interstitial H near the interface of SiO2 on relaxed Si0.25Ge0.75(001), 1.5 Å into the amorphous SiO2 from interface 2, bonded to 1 O at charge +1, bonded to 1 Si at charge -1
functional: r²SCAN
remark: one site in one model; the H stays a proton, with its electrons on the stack's own atoms; its depth differs with its charge; the same calculation in HSE06 missed its lab check
ε(0/-1) − E_VBM, Si₀.₂₅Ge₀.₇₅: 0.28 eV